DFT results

Task: estimate the r2SCAN meta-GGA result for Fe2IrSi (space group P-43m).
Answer: density ρ 11.41 g/cm^3, E_compound − E_competing phases 10 meV per atom, cohesive energy 5.67 eV per atom and DOS at EF 0.25 per eV per atom

Q: What does r2SCAN meta-GGA give for LuFe2Co (space group R-3m)?
A: The density ρ is 9.72 g/cm^3, the E_compound − E_competing phases is 36 meV per atom, the cohesive energy is 4.73 eV per atom and the DOS at EF is 0.41 per eV per atom.